Compound & Space group & System & Functional & Remark & Result \\
\hline
Co$_{3}$Ga$_{2}$B$_{2}$ & Cmmm & - & DFT (r2SCAN) & - & net spin moment 0.33 Bohr magnetons per atom \\
Fe$_{7}$Al & I4/mmm & - & DFT (r2SCAN) & - & net spin moment 2.20 Bohr magnetons per atom \\
Tl$_{2}$Sr$_{2}$O$_{5}$ & Ima2 & start: HSE06 & G0W0@HSE06 & - & smallest direct quasiparticle gap from G0W0 on top of HSE06 0.91 eV; difference between the lowest direct and fundamental band gaps (E$_{dir}$ − E$_{g}$) from G₀W₀ on top of HSE06 0.00 eV \\
HfCoGe$_{2}$ & Pbam & - & DFT (r2SCAN) & - & shear modulus of elasticity 89 GPa; E-modulus 222 GPa \\
Ti$_{5}$Sn & Cmcm & - & DFT (r2SCAN) & - & density ρ 5.53 g/cm³; formation energy with respect to competing phases 25 meV atom⁻¹; crystal binding energy relative to isolated atoms 4.65 eV/atom; electronic DOS g(E$_{F}$) 0.78 per eV per atom \\
Li$_{2}$SnS$_{3}$ & C2/c & light: 520, lifetime: 1, gap: HSE06, bands: semilocal, shift: -0.03 & a photovoltaic cell's simulation (drift-diffusion from r2SCAN+rVV10 and HSE06, with an input set by hand) & with an input set by hand & power conversion efficiency under 520 nm laser illumination 2.93 %; Voc (520 nm laser) 1.53 V; short-circuit current density J$_{sc}$ normalized to laser irradiance at 520 nm 34 mA/W; PV cell fill factor under monochromatic laser light at 520 nm 56 % \\
Fe$_{15}$Co & Pm-3m & - & DFT (r2SCAN) & - & maximum local moment m$_{max}$ 2.81 μB; μ$_{0M}$ 2.58 T; absolute spin polarisation at the Fermi level 65 %; energy by which FM order is favored over the best competing order 163 meV per magnetic atom \\
Ca$_{5}$TeS$_{4}$ & I4/mmm & - & DFT (r2SCAN) & - & net spin moment 0.00 Bohr magnetons per atom \\